Calculated properties

Compound  Space group  Case  Theory  Remark  Result
Ga₃TeSeS  Cm, monoclinic  -  HSE06+D3  -  lattice parameter a 16.99 Å; length of lattice vector b 3.822 Å; c lattice constant 12.11 Å; mass per unit volume 4.681 g cm⁻³; mean nearest-neighbour distance 2.434 Å; lattice angle β of the conventional cell 126.1 °
AlMn₈NbHf₂  P3m1, trigonal  -  DFT-PBEsol  -  lattice parameter a 4.757 Å; c lattice constant 7.873 Å
α-plumbic oxide  -  substitutional scandium impurity at the lead site, 1 in 8  DFT-r2SCAN  -  lattice parameter a 4.960 Å; length of lattice vector b 6.009 Å; c lattice constant 5.480 Å; average bond length at the dopant site (6 nearest neighbors) 2.113 Å; per-atom volume change ΔV/V_0 -0.691 %
GaVMgO₄  Imma, orthorhombic  -  DFT-r2SCAN  doubtful: the cell's symmetry or starting geometry may have kept it from a lower structure  lattice parameter a 5.808 Å; length of lattice vector b 5.872 Å; c lattice constant 8.397 Å
Pd₅RuNb₂  Pbam, orthorhombic  -  DFT-r2SCAN  -  lattice parameter a 5.611 Å; length of lattice vector b 11.19 Å; c lattice constant 3.857 Å
Ir₄Ta₃ZrSi₄  Pm, monoclinic  -  DFT-r2SCAN  -  lattice parameter a 6.437 Å; length of lattice vector b 3.824 Å; c lattice constant 7.304 Å
VNICl₃  -  freestanding sheet  DFT-r2SCAN  -  lattice parameter a 5.937 Å; length of lattice vector b 7.668 Å; separation of the outermost nuclei along the surface normal 5.706 Å
NiY₂As₂  P6₃/mmc, hexagonal  substitutional scandium impurity at the yttrium site, 1 in 12  DFT-PBEsol  -  lattice parameter a 4.050 Å; c lattice constant 13.88 Å; average bond length at the dopant site (9 nearest neighbors) 2.821 Å; per-atom volume change ΔV/V_0 -1.433 %
Pd₃B  Pnma, orthorhombic  substitutional copper impurity at the palladium site (13-fold site), 1 in 24  DFT-r2SCAN  -  lattice parameter a 5.471 Å; length of lattice vector b 7.592 Å; c lattice constant 4.857 Å; average bond length at the dopant site (2 nearest neighbors) 2.237 Å; per-atom volume change ΔV/V_0 -0.785 %
La2ZnGe  Fm-3m  -  DFT-PBEsol  -  lattice parameter a 7.371 Å
Ru2RhAl3  P4/mmm  Ag substituting for Rh, 1 in 4  DFT-r2SCAN  -  lattice parameter a 2.999 Å; c lattice constant 8.958 Å; average bond length at the dopant site (8 nearest neighbors) 2.704 Å; per-atom volume change ΔV/V_0 1.478 %
Ge₂BiSb₃Te₈  Cm, monoclinic  substitutional mercury impurity at the antimony site (site 2 of 3), 1 in 9  r²SCAN+rVV10  -  lattice parameter a 7.370 Å; length of lattice vector b 4.242 Å; c lattice constant 27.96 Å; average bond length at the dopant site (6 nearest neighbors) 3.065 Å; per-atom volume change ΔV/V_0 -1.096 %